Relaxed structures from a DFT study of a Ga vacancy near the interface of Al2SiO5 on GaN(0001)

They can include metastable forms and reference structures, such as a clean host or a free molecule. Learned potentials proposed many of the starting structures, and made any amorphous part.

A periodic cell (Al30Ga74H4N75O76Si15, net moment 1 μB), relaxed in HSE06:
274
Lattice="11.4785 0 0 -0.4415 11.47 0 0.5053 -0.5656 23.5528" pbc="T T T"
N 3.589 0.928 0.032
N 7.239 8.606 0.049
N 0.996 10.139 0.045
N 0.472 1.665 0.063
N 2.698 3.964 0.089
N 8.078 5.553 0.078
N 10.285 7.848 0.067
N 9.383 10.874 0.079
Ga 8.461 0.727 0.496
Ga 5.386 1.496 0.497
Ga 7.575 3.732 0.543
Ga 3.638 7.537 0.536
Ga 10.688 3.003 0.648
Ga 4.511 4.515 0.579
Ga 1.421 5.297 0.63
Ga 9.878 6.007 0.613
Ga 6.698 6.825 0.624
Ga 5.85 9.837 0.558
Ga 2.818 10.561 0.594
Ga 2.246 2.195 0.694
Ga 0.587 8.335 0.657
Ga 8.94 9.084 0.721
Ga -0.33 11.383 0.72
N 8.473 0.69 2.478
N 5.399 1.449 2.476
N 7.602 3.738 2.507
N 4.514 4.499 2.544
N 3.618 7.565 2.531
N 5.85 9.889 2.52
N 2.296 2.196 2.615
N 10.693 2.981 2.592
N 1.43 5.295 2.576
N 9.833 6.041 2.567
N 6.728 6.812 2.58
N 0.563 8.337 2.588
N 8.953 9.104 2.635
N 2.759 10.624 2.554
N -0.341 11.382 2.637
Ga 6.716 0.194 3.168
Ga 3.649 0.931 3.199
Ga 8.913 2.47 3.171
Ga 5.835 3.233 3.164
Ga 2.757 4.001 3.198
Ga 11.149 4.767 3.212
Ga 8.054 5.52 3.165
Ga 4.947 6.285 3.157
Ga 1.883 7.062 3.222
Ga 10.277 7.818 3.229
Ga 7.159 8.602 3.187
Ga 4.084 9.347 3.164
Ga 1.008 10.118 3.236
Ga 9.354 10.902 3.222
Ga 0.534 1.705 3.252
N 6.722 0.19 5.13
N 8.928 2.464 5.128
N 5.839 3.238 5.112
N 2.747 3.998 5.145
N 8.058 5.518 5.119
N 4.952 6.292 5.118
N 7.16 8.608 5.137
N 4.078 9.36 5.126
N 3.636 0.939 5.157
N 0.545 1.699 5.195
N 11.148 4.76 5.157
N 1.868 7.061 5.163
N 10.27 7.83 5.178
N 0.995 10.122 5.185
N 9.369 10.895 5.167
Ga 6.71 6.799 5.695
Ga 3.654 7.562 5.739
Ga 11.58 -0.085 5.823
Ga 8.485 0.693 5.788
Ga 5.396 1.472 5.784
Ga 2.32 2.225 5.816
Ga 10.691 2.978 5.783
Ga 7.595 3.735 5.758
Ga 4.515 4.518 5.826
Ga 1.44 5.27 5.79
Ga 9.821 6.033 5.767
Ga 0.562 8.341 5.822
Ga 8.926 9.104 5.783
Ga 5.831 9.875 5.776
Ga 2.763 10.626 5.814
N 6.953 6.876 7.609
N 8.499 0.686 7.74
N 5.393 1.464 7.731
N 10.694 2.973 7.736
N 7.604 3.722 7.714
N 4.496 4.482 7.708
N 1.435 5.271 7.741
N 9.845 6.03 7.714
N 3.483 7.732 7.654
N 8.936 9.106 7.74
N 5.828 9.881 7.739
N 11.569 -0.094 7.789
N 2.295 2.21 7.783
N 0.562 8.357 7.78
N 2.75 10.629 7.783
Ga 6.717 0.214 8.344
Ga 5.792 3.3 8.349
Ga 8.078 5.487 8.308
Ga 10.265 7.821 8.348
Ga 3.644 0.949 8.396
Ga 0.528 1.7 8.384
Ga 8.934 2.47 8.368
Ga 2.805 4.036 8.377
Ga 11.164 4.747 8.352
Ga 1.862 7.03 8.404
Ga 7.157 8.634 8.371
Ga 4.089 9.373 8.448
Ga 9.357 10.879 8.416
Ga 0.992 10.141 8.46
N 8.071 5.538 10.228
N 6.71 0.221 10.273
N 8.945 2.493 10.334
N 5.812 3.261 10.313
N 11.168 4.754 10.307
N 1.883 7.056 10.331
N 10.291 7.809 10.285
N 7.136 8.576 10.298
N 3.636 0.923 10.373
N 0.496 1.692 10.353
N 2.731 4.003 10.365
N 4.064 9.309 10.389
N 9.306 10.862 10.397
N 0.972 10.175 10.475
N 4.927 6.265 10.72
Ga 9.834 6.035 10.846
Ga 5.402 1.465 10.93
Ga 2.277 2.204 10.877
Ga 7.588 3.786 10.855
Ga 6.763 6.788 10.883
Ga 0.556 8.332 10.931
Ga 5.838 9.888 10.912
Ga 11.482 -0.059 11.04
Ga 8.438 0.718 10.959
Ga 10.697 3.005 10.973
Ga 1.431 5.295 10.967
Ga 8.912 9.027 10.993
Ga 4.476 4.438 11.069
Ga 2.8 10.613 11.105
Ga 3.568 7.582 11.169
H 9.025 8.667 12.479
O 5.996 10.324 12.625
O 2.228 2.075 12.742
O 7.564 3.83 12.705
O 9.796 5.666 12.691
O 6.882 6.429 12.678
O 0.894 8.194 12.734
O 8.339 1.083 12.831
O 5.448 1.817 12.797
O 11.079 0.375 12.898
O 11.105 3.155 12.879
O 4.131 4.133 12.945
O 1.187 5.447 12.872
O 3.522 7.144 12.946
O 3.281 10.444 12.872
Al 7.104 2.26 13.415
Al 0.612 1.772 13.512
Al 11.136 4.826 13.489
Al 8.204 5.422 13.505
Al 3.855 2.224 13.609
Al 2.153 6.613 13.838
Al 9.499 0.185 13.882
O 8.143 10.089 14.007
Si 6.459 10.069 14.106
Si 0.537 8.806 14.176
Al 6.371 7.034 14.287
O 1.336 10.176 14.45
Si 2.863 10.783 14.374
Si 4.284 4.733 14.471
O 10.489 8.88 14.502
O 3.445 0.88 14.644
O 8.14 7.022 14.63
O 5.967 8.637 14.639
O 5.565 5.586 14.819
O 8.777 4.469 14.87
Al 8.83 8.63 14.856
O 7.105 2.399 15.087
O 2.962 5.487 15.125
O 1.142 7.521 15.069
O 6.485 -0.294 15.171
O 0.781 1.717 15.186
O 4.1 3.226 15.156
O 11.201 5.239 15.267
O 9.717 0.756 15.46
O 3.558 10.273 15.833
Si 9.775 4.751 16.029
Al 0.097 6.752 16.439
O 8.606 9.237 16.42
Al 1.08 0.833 16.573
Si 6.678 2.431 16.585
Al 5.615 -0.383 16.652
Al 3.647 2.392 16.767
O 5.319 1.508 16.852
O 10.109 3.366 16.855
O 0.778 10.587 16.88
Al 9.496 1.354 17.01
O 1.771 3.504 16.98
Al 2.777 5.032 16.99
O 9.705 6.106 16.956
O 6.594 3.882 17.227
O 2.702 0.978 17.305
O 1.467 6.183 17.421
O 11.167 8.155 17.395
Al 2.661 10.632 17.381
O 7.787 1.613 17.536
Al 11.71 3.236 17.701
O 3.892 6.597 17.705
O 6.712 6.768 17.748
O 4.006 3.875 17.767
Si 8.146 9.698 17.837
O 6.537 10.132 17.775
O 11.31 1.386 17.876
Si 0.401 9.427 17.966
O 9.373 -0.285 18.233
Al 8.435 6.728 18.23
O 2.03 9.051 18.184
O 4.213 10.792 18.207
Si 5.321 6.889 18.534
Al 2.416 7.323 18.453
Al 5.561 4.076 18.608
O 8.45 8.437 18.817
O 11.319 4.099 19.152
Al 5.439 10.053 19.218
O 11.252 10.198 19.201
Al 10.756 0.149 19.251
O 8.839 5.306 19.27
O 4.967 8.297 19.273
Al 7.545 1.727 19.399
O 9.171 2.541 19.456
O 6.203 2.813 19.648
O 5.378 5.579 19.559
Si 9.771 4.086 19.66
O 7.094 0.081 19.979
O 2.07 6.96 20.056
O 10.692 0.901 20.9
O 5.351 10.015 21.077
O 1.744 -0.375 21.309
O 7.67 1.982 21.346
O 1.422 2.569 21.316
O 10.135 3.814 21.287
O 2.325 4.727 21.318
O 9.394 7.304 21.309
O 8.035 9.843 21.346
O 4.612 2.625 21.416
O 6.352 7.491 21.355
O 2.927 9.04 21.372
Al 9.443 2.143 21.533
Si 6.244 2.936 21.518
O 6.694 4.48 21.505
Al 5.664 5.872 21.518
O 0.295 6.029 21.481
Si 2.413 6.356 21.503
O 4.048 6.678 21.51
Al 4.606 8.433 21.541
O 0.235 8.648 21.461
Si 6.754 10.793 21.479
Al 0.468 4.233 21.589
Al 7.93 8.13 21.704
Al 0.836 0.992 21.762
Al 3.053 3.208 21.799
Si 1.521 9.591 21.825
Si 10.878 7.317 21.867
H 4.042 0.365 22.567
H 8.544 5.001 22.613
H 9.894 10.231 22.615
N 7.179 -0.342 23.25
N 9.471 1.932 23.428
N 6.318 2.69 23.416
N 2.315 6.525 23.374
N 11.694 4.171 23.52
N 5.475 5.717 23.535
N 4.63 8.742 23.5

A periodic cell (Al30Ga74H4N75O76Si15, charge -1, net moment 2 μB), relaxed in HSE06:
274
Lattice="11.4785 0 0 -0.4415 11.47 0 0.5053 -0.5656 23.5528" pbc="T T T"
N 3.592 0.925 0.03
N 7.243 8.605 0.041
N 0.999 10.137 0.045
N 0.473 1.663 0.061
N 2.7 3.963 0.092
N 8.082 5.552 0.071
N 10.288 7.847 0.066
N 9.387 10.873 0.075
Ga 8.465 0.727 0.497
Ga 5.389 1.493 0.496
Ga 7.58 3.732 0.542
Ga 3.642 7.536 0.537
Ga 4.514 4.515 0.581
Ga 1.423 5.298 0.633
Ga 9.879 6.007 0.618
Ga 6.702 6.824 0.62
Ga 5.854 9.833 0.558
Ga 2.823 10.557 0.596
Ga 2.248 2.191 0.694
Ga 10.691 3.002 0.65
Ga 0.589 8.333 0.662
Ga 8.941 9.083 0.722
Ga -0.327 11.381 0.723
N 8.479 0.689 2.475
N 5.404 1.444 2.472
N 7.609 3.737 2.5
N 4.519 4.498 2.546
N 3.623 7.564 2.527
N 5.855 9.886 2.513
N 2.299 2.191 2.613
N 10.698 2.98 2.591
N 1.432 5.295 2.576
N 9.836 6.041 2.565
N 6.733 6.811 2.567
N 0.567 8.335 2.589
N 8.957 9.101 2.63
N 2.763 10.621 2.552
N -0.337 11.379 2.636
Ga 6.724 0.187 3.17
Ga 3.653 0.926 3.202
Ga 8.918 2.468 3.176
Ga 5.847 3.226 3.153
Ga 2.755 3.998 3.189
Ga 11.149 4.769 3.22
Ga 8.054 5.524 3.177
Ga 4.96 6.292 3.161
Ga 1.889 7.062 3.229
Ga 10.278 7.817 3.239
Ga 7.164 8.597 3.199
Ga 4.091 9.346 3.169
Ga 1.012 10.115 3.244
Ga 9.357 10.896 3.23
Ga 0.536 1.701 3.256
N 6.729 0.187 5.126
N 8.935 2.462 5.127
N 5.849 3.229 5.102
N 2.749 3.992 5.139
N 8.063 5.514 5.111
N 4.965 6.295 5.115
N 7.164 8.611 5.127
N 4.085 9.358 5.123
N 3.642 0.934 5.157
N 0.55 1.696 5.196
N 11.155 4.76 5.16
N 1.876 7.06 5.165
N 10.275 7.828 5.178
N 1.001 10.119 5.187
N 9.375 10.892 5.168
Ga 4.53 4.525 5.723
Ga 11.583 -0.091 5.834
Ga 8.492 0.691 5.795
Ga 5.406 1.461 5.782
Ga 2.323 2.215 5.815
Ga 10.697 2.979 5.79
Ga 7.609 3.744 5.763
Ga 1.442 5.273 5.798
Ga 9.815 6.034 5.787
Ga 6.737 6.809 5.798
Ga 3.667 7.562 5.75
Ga 0.564 8.336 5.835
Ga 8.922 9.097 5.805
Ga 5.843 9.865 5.789
Ga 2.771 10.617 5.826
N 4.452 4.281 7.635
N 6.829 6.836 7.647
N 8.507 0.695 7.741
N 5.398 1.461 7.727
N 10.709 2.974 7.738
N 7.619 3.732 7.71
N 1.444 5.273 7.746
N 9.858 6.025 7.72
N 3.479 7.73 7.655
N 8.947 9.119 7.747
N 5.839 9.876 7.737
N 11.581 -0.093 7.793
N 2.307 2.205 7.781
N 0.57 8.355 7.785
N 2.759 10.625 7.787
Ga 6.732 0.189 8.348
Ga 8.02 5.566 8.292
Ga 7.147 8.533 8.349
Ga 3.653 0.933 8.411
Ga 0.528 1.693 8.396
Ga 8.945 2.482 8.373
Ga 5.874 3.245 8.389
Ga 2.726 4.011 8.433
Ga 11.154 4.76 8.363
Ga 1.87 7.036 8.434
Ga 10.258 7.821 8.352
Ga 9.357 10.87 8.422
Ga 4.109 9.353 8.46
Ga 1 10.135 8.47
N 8.069 5.54 10.222
N 6.711 0.221 10.273
N 8.949 2.493 10.335
N 5.816 3.253 10.317
N 11.168 4.755 10.315
N 1.878 7.057 10.349
N 10.295 7.809 10.288
N 7.142 8.562 10.297
N 3.639 0.917 10.378
N 0.501 1.688 10.361
N 2.723 3.991 10.378
N 4.069 9.302 10.394
N 9.308 10.863 10.398
N 4.89 6.246 10.488
N 0.977 10.171 10.482
Ga 9.812 6.038 10.837
Ga 6.646 6.747 10.823
Ga 5.404 1.463 10.942
Ga 2.285 2.195 10.894
Ga 7.595 3.804 10.851
Ga 0.56 8.325 10.944
Ga 5.853 9.866 10.9
Ga 11.48 -0.069 11.04
Ga 8.44 0.717 10.953
Ga 10.699 3.007 10.972
Ga 4.499 4.532 11.03
Ga 1.432 5.302 10.976
Ga 8.895 9.008 10.988
Ga 3.655 7.493 11.136
Ga 2.816 10.59 11.107
H 9.084 8.722 12.485
O 5.993 10.341 12.616
O 7.575 3.83 12.702
O 9.804 5.673 12.693
O 6.915 6.443 12.652
O 8.34 1.087 12.829
O 5.451 1.82 12.808
O 2.227 2.065 12.756
O 0.872 8.206 12.758
O 11.078 0.374 12.901
O 11.107 3.158 12.886
O 4.115 4.13 12.939
O 1.187 5.457 12.881
O 3.282 10.513 12.885
O 3.51 7.175 12.957
Al 7.109 2.269 13.411
Al 0.607 1.771 13.513
Al 11.138 4.833 13.484
Al 8.203 5.442 13.484
Al 3.86 2.255 13.606
Al 2.142 6.65 13.828
Al 9.496 0.184 13.875
O 8.132 10.097 14.014
Si 6.447 10.074 14.095
Al 6.367 7.044 14.234
Si 0.53 8.831 14.194
Si 4.272 4.76 14.448
Si 2.86 10.823 14.384
O 10.487 8.919 14.544
O 1.338 10.202 14.46
O 8.136 7.037 14.632
O 5.96 8.642 14.626
O 3.448 0.922 14.683
O 5.553 5.61 14.801
O 8.753 4.488 14.868
Al 8.822 8.639 14.854
O 7.114 2.393 15.089
O 2.948 5.5 15.123
O 1.132 7.542 15.088
O 6.475 -0.297 15.172
O 0.765 1.709 15.189
O 4.107 3.255 15.16
O 11.189 5.246 15.268
O 9.709 0.751 15.457
O 3.55 10.294 15.842
Si 9.759 4.761 16.02
Al 0.092 6.757 16.439
O 8.598 9.229 16.429
Al 5.605 -0.383 16.649
Al 1.071 0.826 16.574
Si 6.671 2.432 16.58
Al 3.64 2.381 16.735
O 10.092 3.368 16.843
O 5.314 1.506 16.851
O 0.769 10.581 16.891
Al 9.487 1.366 16.997
O 1.755 3.504 16.954
Al 2.768 5.024 16.965
O 9.697 6.108 16.961
O 6.579 3.88 17.228
O 2.689 0.979 17.317
O 1.463 6.177 17.42
O 11.165 8.144 17.426
Al 2.654 10.636 17.39
O 7.781 1.618 17.538
Al 11.698 3.239 17.676
O 3.89 6.601 17.706
O 3.984 3.862 17.765
O 6.709 6.767 17.765
Si 8.14 9.697 17.841
O 6.53 10.131 17.781
O 11.297 1.388 17.87
Si 0.397 9.423 17.98
O 9.363 -0.285 18.237
Al 8.433 6.732 18.23
O 2.027 9.05 18.194
O 4.208 10.793 18.214
Al 2.41 7.316 18.449
Si 5.314 6.885 18.539
Al 5.538 4.067 18.603
O 8.443 8.439 18.827
O 11.315 4.098 19.133
Al 10.749 0.154 19.244
Al 5.434 10.05 19.219
O 11.248 10.204 19.21
O 8.839 5.31 19.276
O 4.962 8.294 19.286
Al 7.542 1.731 19.396
O 9.168 2.545 19.459
O 6.198 2.814 19.649
O 5.363 5.569 19.561
Si 9.773 4.088 19.655
O 7.093 0.086 19.982
O 2.072 6.957 20.056
O 10.693 0.904 20.896
O 5.354 10.015 21.077
O 1.747 -0.375 21.311
O 7.672 1.987 21.345
O 1.424 2.568 21.318
O 10.144 3.814 21.281
O 2.326 4.726 21.321
O 9.399 7.306 21.306
O 6.356 7.486 21.349
O 8.036 9.844 21.343
O 4.612 2.624 21.419
O 2.929 9.042 21.369
Al 9.445 2.146 21.529
Si 6.245 2.937 21.517
O 6.696 4.479 21.504
Al 5.664 5.869 21.516
O 0.297 6.027 21.48
Si 2.414 6.355 21.503
O 4.049 6.678 21.51
Al 4.608 8.431 21.534
O 0.24 8.646 21.46
Si 6.756 10.794 21.479
Al 0.47 4.233 21.596
Al 7.932 8.13 21.698
Al 0.835 0.991 21.761
Al 3.053 3.208 21.803
Si 1.524 9.591 21.826
Si 10.882 7.316 21.867
H 4.044 0.361 22.565
H 8.551 5 22.606
H 9.898 10.23 22.612
N 7.183 -0.342 23.247
N 9.476 1.932 23.423
N 6.32 2.69 23.415
N 2.317 6.524 23.373
N 11.696 4.17 23.521
N 5.477 5.715 23.53
N 4.633 8.74 23.494

A periodic cell (Al30Ga74H4N75O76Si15, charge -2, net moment 1 μB), relaxed in HSE06:
274
Lattice="11.4785 0 0 -0.4415 11.47 0 0.5053 -0.5656 23.5528" pbc="T T T"
N 3.59 0.922 0.026
N 7.24 8.602 0.038
N 0.998 10.134 0.043
N 0.472 1.66 0.059
N 2.697 3.96 0.085
N 8.08 5.549 0.066
N 10.286 7.844 0.063
N 9.385 10.87 0.074
Ga 8.463 0.724 0.503
Ga 5.387 1.492 0.5
Ga 7.577 3.73 0.545
Ga 3.642 7.532 0.546
Ga 4.512 4.512 0.583
Ga 1.421 5.294 0.636
Ga 9.876 6.004 0.622
Ga 6.699 6.82 0.624
Ga 5.852 9.83 0.563
Ga 2.821 10.555 0.603
Ga 2.248 2.189 0.696
Ga 10.69 2.999 0.655
Ga 0.588 8.329 0.665
Ga 8.938 9.08 0.725
Ga -0.329 11.378 0.727
N 8.476 0.687 2.474
N 5.402 1.442 2.467
N 7.606 3.735 2.496
N 4.516 4.495 2.535
N 3.622 7.56 2.524
N 5.852 9.883 2.512
N 2.298 2.188 2.608
N 10.696 2.978 2.59
N 1.429 5.294 2.57
N 9.834 6.039 2.563
N 6.73 6.808 2.563
N 0.566 8.333 2.587
N 8.955 9.099 2.629
N 2.762 10.618 2.553
N -0.339 11.377 2.636
Ga 6.719 0.186 3.178
Ga 3.652 0.926 3.21
Ga 8.914 2.468 3.183
Ga 5.841 3.227 3.166
Ga 2.757 3.997 3.2
Ga 11.148 4.767 3.227
Ga 8.051 5.521 3.184
Ga 4.958 6.281 3.178
Ga 1.888 7.058 3.234
Ga 10.276 7.814 3.246
Ga 7.16 8.592 3.206
Ga 4.089 9.341 3.178
Ga 9.355 10.894 3.236
Ga 0.536 1.701 3.263
Ga 1.011 10.112 3.25
N 6.726 0.185 5.126
N 8.933 2.46 5.126
N 5.849 3.226 5.095
N 2.737 3.991 5.127
N 8.06 5.513 5.11
N 4.962 6.285 5.11
N 7.162 8.609 5.127
N 4.084 9.354 5.125
N 3.641 0.933 5.156
N 0.547 1.694 5.195
N 11.149 4.759 5.159
N 1.875 7.058 5.163
N 10.274 7.826 5.18
N 1 10.116 5.188
N 9.373 10.89 5.168
Ga 11.582 -0.091 5.838
Ga 8.488 0.69 5.8
Ga 5.404 1.471 5.797
Ga 2.325 2.224 5.829
Ga 10.694 2.977 5.795
Ga 7.598 3.743 5.77
Ga 4.518 4.508 5.818
Ga 1.444 5.267 5.804
Ga 9.809 6.03 5.796
Ga 6.722 6.802 5.809
Ga 3.674 7.546 5.757
Ga 0.566 8.331 5.841
Ga 8.918 9.093 5.812
Ga 5.843 9.863 5.796
Ga 2.773 10.617 5.83
N 6.865 6.86 7.646
N 8.508 0.693 7.743
N 5.409 1.443 7.731
N 10.7 2.97 7.74
N 7.61 3.733 7.71
N 4.462 4.375 7.658
N 1.441 5.266 7.745
N 9.86 6.02 7.725
N 3.477 7.738 7.654
N 8.958 9.126 7.749
N 5.846 9.872 7.744
N 11.579 -0.098 7.794
N 2.284 2.187 7.782
N 0.573 8.35 7.787
N 2.762 10.621 7.788
Ga 5.798 3.304 8.345
Ga 8.011 5.562 8.292
Ga 10.26 7.817 8.35
Ga 6.728 0.193 8.351
Ga 3.654 0.946 8.394
Ga 0.528 1.692 8.393
Ga 8.928 2.488 8.368
Ga 2.805 4.02 8.382
Ga 11.163 4.754 8.359
Ga 1.881 7.021 8.431
Ga 7.16 8.541 8.357
Ga 9.36 10.874 8.421
Ga 4.115 9.354 8.463
Ga 1.004 10.133 8.465
N 8.069 5.546 10.228
N 6.714 0.224 10.282
N 8.947 2.498 10.334
N 5.814 3.261 10.304
N 11.172 4.757 10.317
N 10.296 7.811 10.287
N 7.153 8.573 10.309
N 3.639 0.927 10.369
N 0.5 1.692 10.364
N 2.728 3.997 10.363
N 1.885 7.063 10.351
N 4.072 9.315 10.399
N 9.312 10.869 10.399
N 0.98 10.175 10.48
N 4.902 6.279 10.552
Ga 7.582 3.806 10.835
Ga 9.814 6.037 10.831
Ga 6.655 6.759 10.838
Ga 8.442 0.723 10.948
Ga 5.404 1.481 10.921
Ga 2.29 2.21 10.876
Ga 0.563 8.327 10.934
Ga 5.856 9.873 10.903
Ga 11.486 -0.064 11.034
Ga 10.698 3.01 10.963
Ga 4.501 4.547 10.987
Ga 1.445 5.3 10.957
Ga 8.906 9.016 10.991
Ga 2.818 10.608 11.094
Ga 3.657 7.512 11.158
H 9.12 8.743 12.491
O 5.984 10.314 12.631
O 2.231 2.065 12.75
O 7.581 3.831 12.696
O 9.814 5.674 12.695
O 6.947 6.458 12.672
O 8.34 1.086 12.831
O 5.452 1.822 12.802
O 0.841 8.221 12.754
O 11.081 0.374 12.903
O 11.111 3.16 12.887
O 4.114 4.137 12.941
O 1.2 5.463 12.878
O 3.279 10.558 12.879
O 3.493 7.234 12.988
Al 7.107 2.272 13.4
Al 0.613 1.773 13.502
Al 11.154 4.836 13.47
Al 8.214 5.435 13.477
Al 3.863 2.269 13.592
Al 2.145 6.649 13.836
Al 9.5 0.188 13.872
O 8.138 10.1 14.017
Si 6.455 10.069 14.105
Si 0.531 8.841 14.193
Al 6.394 7.045 14.253
Si 4.279 4.764 14.444
Si 2.862 10.845 14.381
O 1.348 10.207 14.463
O 10.497 8.942 14.577
O 3.45 0.945 14.699
O 8.161 7.039 14.658
O 5.985 8.639 14.661
O 5.555 5.62 14.806
O 8.736 4.487 14.877
Al 8.83 8.647 14.861
O 7.109 2.39 15.082
O 2.951 5.499 15.125
O 1.128 7.545 15.087
O 6.482 -0.297 15.179
O 0.764 1.702 15.182
O 4.12 3.261 15.161
O 11.186 5.244 15.261
O 9.71 0.749 15.46
O 3.553 10.305 15.839
Si 9.757 4.761 16.012
Al 0.091 6.755 16.434
O 8.604 9.242 16.436
Al 5.605 -0.386 16.649
Al 1.066 0.818 16.565
Si 6.666 2.428 16.572
Al 3.64 2.365 16.711
O 10.089 3.363 16.834
O 5.313 1.498 16.85
O 1.748 3.502 16.938
O 0.766 10.574 16.89
Al 9.485 1.379 16.992
Al 2.767 5.014 16.956
O 9.703 6.101 16.964
O 6.57 3.874 17.224
O 2.682 0.974 17.316
O 1.463 6.171 17.414
O 11.166 8.134 17.438
Al 2.652 10.634 17.385
O 7.778 1.617 17.532
Al 11.697 3.235 17.665
O 3.89 6.592 17.703
O 3.974 3.846 17.762
O 6.71 6.76 17.764
Si 8.14 9.699 17.848
O 6.529 10.128 17.787
O 11.296 1.385 17.865
Si 0.396 9.418 17.981
Al 8.434 6.727 18.228
O 2.028 9.045 18.191
O 4.204 10.788 18.215
O 9.356 -0.284 18.251
Al 2.409 7.308 18.445
Si 5.314 6.877 18.535
Al 5.527 4.055 18.599
O 8.442 8.433 18.826
O 11.313 4.095 19.12
Al 10.748 0.156 19.242
Al 5.429 10.042 19.219
O 11.248 10.205 19.208
O 8.84 5.305 19.275
O 4.961 8.287 19.276
Al 7.543 1.727 19.392
O 9.17 2.54 19.442
O 6.197 2.808 19.644
Si 9.774 4.081 19.647
O 5.359 5.56 19.556
O 7.085 0.087 19.986
O 2.068 6.953 20.053
O 10.693 0.903 20.895
O 5.351 10.008 21.075
O 1.745 -0.379 21.308
O 7.678 1.991 21.337
O 1.423 2.564 21.314
O 10.146 3.805 21.272
O 2.322 4.724 21.316
O 9.397 7.307 21.304
O 6.354 7.483 21.345
O 8.031 9.84 21.336
O 4.611 2.63 21.41
O 2.927 9.037 21.366
Al 9.447 2.142 21.535
Si 6.245 2.936 21.516
O 6.699 4.478 21.496
Al 5.663 5.866 21.518
O 0.287 6.022 21.474
Si 2.415 6.353 21.501
O 4.048 6.675 21.501
Al 4.605 8.427 21.542
O 0.24 8.641 21.457
Si 6.752 10.79 21.479
Al 0.469 4.231 21.6
Al 7.929 8.127 21.7
Al 0.836 0.988 21.762
Al 3.051 3.207 21.801
Si 1.523 9.587 21.828
Si 10.879 7.313 21.867
H 4.042 0.354 22.561
H 8.548 4.998 22.601
H 9.896 10.228 22.611
N 7.181 -0.344 23.243
N 9.475 1.928 23.423
N 6.318 2.686 23.406
N 2.315 6.522 23.367
N 11.693 4.167 23.519
N 5.475 5.713 23.522
N 4.631 8.736 23.493
